DFT results

1. CuZn2GaTe4 (space group I-42m), -0.8% biaxial strain in the (100) plane: hybrid DFT (HSE06) (remark: without LO-TO splitting) highest zone-center phonon frequency 206 cm⁻¹
2. WNi3Ga2 (space group P4/mmm): DFT (r2SCAN) density of states within about 0.2 eV of the Fermi level 0.607 states/eV per atom
3. InSnSb (space group P63mc), +2.4% uniaxial strain along [0001]: DFT (LDA) density of states within about 0.2 eV of the Fermi level 0.443 states/eV per atom
4. Gd2Co2Si5Ge (space group Amm2, no. 38): MACE-MPA-0 (machine-learned potential) formation energy -0.67 eV per atom